half-Heusler YPdSb was studied in r²SCAN+rVV10, where its energy of formation equals -1.24 eV/atom.

Within r²SCAN+rVV10, Li4MnGaSb3 [Pmmn] is found to have an energy of formation of -0.50 eV/atom.

Within r2SCAN, SmIr2Ge2 [P4/nmm] is found to have an energy of formation of -0.86 eV/atom.

Ac4Cu3IrO12 [C2/m] was studied in r2SCAN, where its energy of formation equals -2.29 eV/atom.